Calculated properties

Ba3Ga2Te6 (C2/c, monoclinic) was studied in r2SCAN+rVV10, where its mean Bader charge on barium atoms equals 1.44 e, its mean Bader charge on gallium atoms equals 0.69 e and its mean Bader charge on tellurium atoms equals -0.95 e.